According to r2SCAN+rVV10, O2 adsorbate on the clean (10-10) surface of ruthenium (coverage 1.09 per nm², intact) (remark: at best metastable, as a reacted form is lower in r2SCAN+rVV10) has a shortest O-Ru bond length between adsorbate and surface of 2.13 Å and a largest adsorption-induced change in O-O bond length of 0.223 Å.